First-principles data

Calculations on a neutral vacancy on the F sublattice in a sheet of ZrF4 (40-atom cell, Zr-rich) with DFT-PBEsol yield a formation energy of 1.17 eV.